First-principles data

Mo2CoAg [Pmm2] | DFT-PBEsol | volume 14 Å³/atom